r2SCAN predicts that an O atom (bonded to 2 In and 1 Ga; 3.42 Å from the defect) at interstitial H (charge +1; as a hydroxyl; nearest metals Zn at 2.6 Å, In at 2.6 Å, In at 2.7 Å, Ga at 3.3 Å and Ga at 3.6 Å) in low-density a-InGaZnO<sub>4</sub> (ρ = 4.75 g/cm³) (remark: such values missed their lab check; a learned potential made the glass; includes a lasting rearrangement of the glass) has a quadrupole coupling C_Q of ¹⁷O of 6.20 MHz and a field-gradient asymmetry η of 0.18.

r2SCAN predicts that an O atom (bonded to 3 Ga; 2.72 Å from the defect) at an O vacancy holding one H (charge +1; as H on metal; the missing O was bonded to 3 Ga; nearest metals Ga at 1.7 Å, Ga at 1.9 Å, Ga at 2.1 Å, Ga at 3.3 Å and Ga at 3.4 Å) in Ga<sub>2</sub>O<sub>3</sub> in the amorphous phase (remark: such values missed their lab check; a learned potential made the glass) has a quadrupole coupling C_Q of ¹⁷O of 3.97 MHz and a field-gradient asymmetry η of 0.23.

HSE06 on r2SCAN geometries gives an O atom (bonded to 4 In at 2.09 to 2.34 Å) in In<sub>2</sub>O<sub>3</sub> in the amorphous phase (defect-free, quenched sample 1) (remark: such values missed their lab check; a learned potential made the glass) a quadrupole coupling C_Q of ¹⁷O of 1.72 MHz.

r2SCAN with semicore states predicts that an O atom (bonded to 1 In, 1 Ga and 1 Zn at 1.83 to 2.10 Å) in amorphous indium gallium zinc oxide with an atomic ratio of In:Ga:Zn = 3:1:2 (defect-free, quenched sample 1) (remark: such values missed their lab check; a learned potential made the glass) has a quadrupole coupling C_Q of ¹⁷O of 5.58 MHz.

LAK on r2SCAN geometries predicts that an O atom (bonded to 1 In, 1 Ga and 2 Zn; to 1 In, 1 Ga and 1 Zn without the defect; 3.54 Å from the defect) at an O vacancy holding one H (charge -1; as H on metal; the missing O was bonded to 2 In and 2 Zn; nearest metals Zn at 1.6 Å, In at 1.9 Å, Zn at 2.3 Å, In at 2.8 Å and Zn at 3.5 Å) in amorphous In-Ga-Zn oxide (In:Ga:Zn = 1:1:2) (remark: such values missed their lab check; a learned potential made the glass; metals trap two of the electrons, and in HSE06 such forms are almost never as stable as charge +1) has a quadrupole coupling C_Q of ¹⁷O of -1.02 MHz.

HSE06 on r2SCAN geometries predicts that an O atom (bonded to 2 In and 2 Ga; 3.20 Å from the defect) at an O vacancy holding one H (charge -1; as H on metal; the missing O was bonded to 1 In, 1 Ga and 2 Zn; nearest metals In at 1.4 Å, In at 2.1 Å, In at 2.1 Å, Zn at 3.0 Å and Ga at 3.4 Å) in amorphous indium gallium zinc oxide with an atomic ratio of In:Ga:Zn = 4:2:3 (remark: such values missed their lab check; a learned potential made the glass; metals trap two of the electrons, and in HSE06 such forms are almost never as stable as charge +1) has a quadrupole coupling C_Q of ¹⁷O of 2.37 MHz.

LAK on r2SCAN geometries gives an O atom (bonded to 2 In and 1 Zn; 3.00 Å from the defect) at an O vacancy (charge +2; the missing O was bonded to 1 In, 1 Ga and 2 Zn; nearest metals In at 2.4 Å, Zn at 2.5 Å, Zn at 2.8 Å, Ga at 3.0 Å and Ga at 3.3 Å) in amorphous indium gallium zinc oxide with an atomic ratio of In:Ga:Zn = 1:3:2 (remark: such values missed their lab check; a learned potential made the glass) a quadrupole coupling C_Q of ¹⁷O of -4.51 MHz.

r2SCAN predicts that an O atom (neighbours Zn at 1.84 Å (which has 4 O), Zn at 1.84 Å (4 O), In at 2.11 Å (4 O); H at 2.26 Å; 2.26 Å from the defect) at an O vacancy holding one H (charge -1; as H on metal; the missing O was bonded to 1 In and 3 Zn; nearest metals In at 1.4 Å, Zn at 1.8 Å, Zn at 2.1 Å, Zn at 2.7 Å and Zn at 3.3 Å) in amorphous In-Zn oxide (In:Zn = 1:3) (remark: such values missed their lab check; a learned potential made the glass; it may ionize in a larger cell; metals trap two of the electrons, and in HSE06 such forms are almost never as stable as charge +1) has a quadrupole coupling C_Q of ¹⁷O of 5.91 MHz and a field-gradient asymmetry η of 0.24.